Crystal, Space group, Theory, Cell volume per atom [A^3/atom]
Hf₃Zn, P4/mmm, r2SCAN meta-GGA, 20.2